Computed values

Formula; System; Functional; Remark; Result
amorphous O-Sc (40 at.% Sc, balance O); vacant O site, mean across sites; hybrid DFT (HSE06); "this method missed its lab check; a learned potential made the glass; only 1 of 6 sites gave a value"; "0 → -1 charge transition level above the valence band top, atoms fixed in the relaxed structure of charge state 0 5.79 eV; vertical charge transition level below the CBM, charge 0 to -1 -0.20 eV"
amorphous O-Al (40 at.% Al, balance O); Al-site Te, mean across sites; hybrid DFT (HSE06); "this method missed its lab check; a learned potential made the glass; often inside a band"; "+2 → +3 charge transition level above the valence band top, atoms fixed in the relaxed structure of charge state +2 -1.10 eV; vertical charge transition level below the CBM, charge +2 to +3 6.56 eV; +1 → 0 charge transition level above the valence band top, atoms fixed in the relaxed structure of charge state +1 5.67 eV; vertical charge transition level below the CBM, charge +1 to 0 -0.21 eV"
amorphous Si2N2O; interstitial N, mean over sites; hybrid DFT (HSE06); "this method missed its lab check in oxides; a learned potential made the glass; only 3 of 6 sites gave a value"; "-2 → -1 charge transition level above the valence band top, atoms fixed in the relaxed structure of charge state -2 0.83 eV; vertical charge transition level below the CBM, charge -2 to -1 3.99 eV"
amorphous O-Hf (33.3 at.% Hf, balance O); O-site F, mean across sites; hybrid DFT (HSE06); "this method missed its lab check; a learned potential made the glass; only 2 of 6 sites gave a value"; "0 → +1 charge transition level above the valence band top, atoms fixed in the relaxed structure of charge state 0 3.60 eV; vertical charge transition level below the CBM, charge 0 to +1 2.08 eV"
amorphous Si4O5N2; F on N's site, mean over sites; hybrid DFT (HSE06); "this method missed its lab check in oxides; a learned potential made the glass; HSE06 spreads holes too much in silica; only 3 of 6 sites gave a value"; "-1 → 0 charge transition level above the valence band top, atoms fixed in the relaxed structure of charge state -1 2.46 eV; vertical charge transition level below the CBM, charge -1 to 0 3.09 eV"
amorphous HfSiO4; Ir on Hf's site, mean over sites; hybrid DFT (HSE06); "this method missed its lab check; a learned potential made the glass"; "-1 → 0 charge transition level above the valence band top, atoms fixed in the relaxed structure of charge state -1 1.36 eV; vertical charge transition level below the CBM, charge -1 to 0 4.57 eV; -2 → -1 charge transition level above the valence band top, atoms fixed in the relaxed structure of charge state -2 2.30 eV; vertical charge transition level below the CBM, charge -2 to -1 3.64 eV; -2 → -3 charge transition level above the valence band top, atoms fixed in the relaxed structure of charge state -2 5.89 eV; vertical charge transition level below the CBM, charge -2 to -3 0.05 eV"
amorphous O-In-Ga-Zn (14.3 at.% In, 14.3 at.% Ga and 14.3 at.% Zn, balance O); O-site Si, mean across sites; hybrid DFT (HSE06); "this method missed its lab check; a learned potential made the glass; only 1 of 6 sites gave a value"; "-1 → 0 charge transition level above the valence band top, atoms fixed in the relaxed structure of charge state -1 1.48 eV; vertical charge transition level below the CBM, charge -1 to 0 1.23 eV; -1 → -2 charge transition level above the valence band top, atoms fixed in the relaxed structure of charge state -1 3.46 eV; vertical charge transition level below the CBM, charge -1 to -2 -0.76 eV; -2 → -1 charge transition level above the valence band top, atoms fixed in the relaxed structure of charge state -2 1.97 eV; vertical charge transition level below the CBM, charge -2 to -1 0.74 eV"
amorphous SnO2; interstitial O, mean over sites; hybrid DFT (HSE06); "this method missed its lab check; a learned potential made the glass; only 3 of 6 sites gave a value"; "0 → +1 charge transition level above the valence band top, atoms fixed in the relaxed structure of charge state 0 0.22 eV; vertical charge transition level below the CBM, charge 0 to +1 2.08 eV; -2 → -1 charge transition level above the valence band top, atoms fixed in the relaxed structure of charge state -2 0.36 eV; vertical charge transition level below the CBM, charge -2 to -1 2.00 eV"